crystal; space group; case; method; remark; electron work function [eV]; measured
Li; -; thin film exposing the (0001) face, ca. 10 Å thick, outermost lithium exchanged for gold; LDA; -; 4.83; -
GaSe; -; point defect V_Ga[0] in a sheet, 36-atom host supercell; r2SCAN; -; 5.85; -
ZrN; -; (10-10) film, about 11 Å thick, with C for the outermost N; PBEsol; -; 4.60; -
InN2Sc; #166; (11-20) surface, film thickness 8.2 Å; r2SCAN; -; 4.28; -
Al2GaSb3; #44; (0 1 0) surface, film thickness 6.5 Å; LDA; -; 4.83; -
Co3Se4; #12; (0 0 1) surface, film thickness 10.6 Å; rSCAN; doubtful; 5.14; -
HfSi2Zr; #26; (0 1 0) surface, film thickness 5.2 Å; LDA; -; 4.19; -
AlGeNa; #129; (1 0 0) surface, film thickness 10.5 Å; r2SCAN; -; 3.55; -
HfZr; #187; (11-20) surface, film thickness 7.9 Å; AM05; -; 2.54; -
Cu3Fe; #123; (1 1 0) surface, film thickness 7.2 Å; LDA; -; 4.49; -
Al2CoNi2Ti; #156; (11-20) surface, film thickness 8.2 Å; vdW-DF2; -; 4.34; -
PbS; -; thin film exposing the (001) face, ca. 12 Å thick, outermost lead exchanged for mercury; optB86b-vdW; -; 5.68; -
NTa; #189; (10-10) surface, film thickness 15.1 Å; PBEsol; -; 3.91; NTa (phase not stated): work function 4.3 eV (film, approximate, gate metal)
Ru2GeSi; P21; (100) surface, 9.6 Å film; PBE; -; 4.58; -
Heusler Ga2IrLi; -; (1 1 0) surface, film thickness 4.3 Å; LDA; -; 3.81; -
CoNiSi4; #129; (1 0 0) surface, film thickness 7.5 Å; r2SCAN; -; 5.07; -
GePb; #216; (1 1 0) surface, film thickness 13.6 Å; LDA; -; 4.39; -
BiSb3SeTe5; -; P substituting for Te (site 1 of 5) in a sheet, 20% P; PBE; doubtful; 5.11; -
Sn2CGe; P63mc; (10-10) surface, 13.5 Å film; PBEsol; -; 4.60; -
GeSiTi; -; thin film exposing the (010) face, thickness t ≈ 8 Å (ordered-cell indices), Ta substitution at the outermost Ge sites; PW91; -; 3.20; -
Nb2SnV; #40; (0 1 0) surface, film thickness 11.0 Å; r2SCAN; -; 4.52; -
Sn2Zr; #70; (0 1 0) surface, film thickness 4.8 Å; PBE; -; 4.45; -
C3HfNbTa; #44; (0 1 0) surface, film thickness 4.5 Å; PBE; -; 3.37; -
HfTiC2; Pmmn; (010) surface, 9.1 Å film; PBEsol; -; 4.11; -